DFT results

Compound, System, Functional, Remark, Transition-state energy (relative to the separated reactants) [eV], Activation barrier (from the adsorbed state) [eV], "Shift of the transition-state energy by the inhibitor (inhibited less uninhibited surface, each at its best site) [eV]"
amorphous Al2O3 film surface with an areal OH density of 7.2/nm², "reaction Mo(C6H6)2 → Mo(C6H6)* + C6H6 at a full inhibitor layer of aniline (bound by aniline + OH* → C6H6N* + H2O; 4.5 per nm²), 1.11 nm² cell", optB88-vdW//r2SCAN+rVV10, "not checked against measurements; a structure isn't fully relaxed; a surface atom is drawn up, over an unknown barrier; from a constrained structure, not a true saddle; one patch of a glass that a learned potential made; the slab has a lower form", 8.86, 9.58, 8.24
bare Ru(0001) slab, "reaction HfCp2Cl2 → C10H9Cl2Hf* + H* (by C-H scission; HfCp2Cl2 = dichlorobis(cyclopentadienyl)hafnium) at a full inhibitor layer of acetylacetone (enol) (bound by Hacac → C5H7O2* + ½ H2; 2.5 per nm²), 1.57 nm² cell", rev-vdW-DF2//r2SCAN+rVV10, "not checked against measurements; an unconfirmed saddle; the inhibitors move aside, over an unknown barrier", 0.94, 1.77, 2.54